optB86b-vdW on r2SCAN geometries run on cubic Ni3Si in Pm-3m, substitutional cobalt on the nickel site finished: local magnetic moment on Co = 0 Bohr magnetons